Calculated properties

- Si6CGe5 (Pmm2), B substituting for Si (site 2 of 4), 1 in 12: PBE calculated HOMO-LUMO energy gap ΔEHL 0.000 eV
- GeBiSbTe4 (R3m), neutral missing Te atom (next to 3 Ge and 3 Sb), 28-atom simulation cell: rev-vdW-DF2 calculated HOMO-LUMO energy gap ΔEHL 0.129 eV